Calculated properties

CH₃OH adsorbed on the Ir(111) surface precovered with 7.8 × 10^14 CO/cm², 1.03 nm² cell by r2SCAN+rVV10//rev-vdW-DF2 (remark: the same calculation in rev-vdW-DF2 missed its lab check on clean surfaces; the layer rearranges into a higher form than its reference, and a lower one may exist) -> adsorption energy (negative if bound) -0.65 eV, change in adsorption energy from the clean surface (positive if weaker) 0.25 eV
gas-phase insertion reaction of SiF₂ with ZrF₄ giving Zr(SiF₃)F₃ by r2SCAN-D4 on a saddle from the learned potential OrbMol-v2 (remark: not checked against measurements; DFT didn't confirm this saddle) -> transition-state electronic energy relative to the separated reactants (singlet path, step 2 of 2) -69.0 kJ/mol
MgO(111), fluorinated (13.1 μ-F per nm²), with 6.6 HF adsorbed per nm², removal of one surface atom as MgF2(g), 0.92 nm² cell by HSE06//r2SCAN+rVV10 (remark: not checked against measurements; a rebuilt layer, which a real surface needn't reach; an upper bound) -> removal energy (at the easiest site found, with any ligands taken from the surface) 4.09 eV
RuCl4 adsorbed on Ru/Si-terminated CsCl-type RuSi(110) precovered with 16.5 Ru per nm², 0.97 nm² cell by optB88-vdW//rev-vdW-DF2 (remark: the same calculation in rev-vdW-DF2 missed its lab check on clean surfaces; the program warned about an electronic state; an adsorbed state may be short-lived; it may split as it lands) -> adsorption energy (negative if bound) -6.98 eV, change in adsorption energy from the clean surface (positive if weaker) -2.72 eV
AlAs in F-43m, recoiling As atom, bonded to 4 Al, 144-atom cell at 0 K, kicked along [-0.08 -1 -0.75], 33° from pointing at a bonded neighbour, on a line that passes 0.6 Å from the As atom 4.0 Å ahead by r2SCAN molecular dynamics (remark: not checked against measurements) -> energy stored in the relaxed damage (after a recoil of 46.9 eV) 12.76 eV, energy stored in the relaxed damage (after a recoil of 51.4 eV) 7.84 eV
bare (101̄0)-oriented GaN surface, ordered monolayer of the carboxylic acid C12H25NO2 (R-COOH → RCOO* + H*, R = 11-aminoundecyl, H* on a surface anion), 2.43 molecules per nm², 2 per cell by r2SCAN+rVV10 on rev-vdW-DF2 geometries (remark: this kind of calculation missed its lab check; such changes were mostly too negative) -> change in work function on coating (the step in the vacuum level, with no band bending) -1.23 eV
amorphous In-Ga-Zn oxide (In:Ga:Zn = 3:2:1), In atom (bonded to 6 O at 2.03 to 2.48 Å), defect-free, quenched sample 5 by LAK on r2SCAN geometries (remark: such values missed their lab check, which had only other elements; a learned potential made the glass) -> quadrupole coupling C_Q of ¹¹⁵In 297 MHz
initially bare HfN(100), after adsorbing 29.4 F per nm², removal of one surface atom as HfF4(g), 0.81 nm² cell by RPBE//r2SCAN+rVV10 (remark: not checked against measurements; a rebuilt layer, which a real surface needn't reach; an upper bound; the slab may be too thin) -> removal energy (at the easiest site found, with any ligands taken from the surface) -0.19 eV
product complex of the gas-phase abstraction Ni(tmeda)Cl2 + O → Ni(CH3N(CH3)CH2CHN(CH3)CH3)Cl2 + OH, triplet; tmeda: tetramethylethylenediamine by r2SCAN-D4//ωB97X-D3(BJ) (remark: not checked against measurements) -> enthalpy at 298 K relative to the separated reactants -301.3 kJ/mol
F-43m InP with [Hg_In] = 1.2×10²¹ cm⁻³ (6.25% of In sites), periodic array of neutral dopants, at the undoped r2SCAN+rVV10 lattice by r2SCAN (remark: not checked against measurements) -> change from spin-orbit coupling in the Fermi level's depth in the band (undoped host with as many holes in rigid bands) 0.029 eV
W diffusion along the [11̄00] symmetric tilt boundary with a (112̄1) boundary plane in hcp Ru by PBEsol (remark: the same calculation in r2SCAN missed its lab check) -> energy of the substitutional W above the most stable state of W there 0.00 eV, energy of the pair of substitutional W and a vacancy on Ru sites above the most stable state of W there 1.95 eV
dysprosia (Dy2O3) in Ia-3, No. 206, Ag substitutional on Dy, Wyckoff 8a site, 6-fold coordinated by O, mean neighbour distance 2.28 Å by r2SCAN with HSE06 band edges (remark: such peaks were too low in GaN) -> emission peak if radiative (electron capture at charge -1) 1.76 eV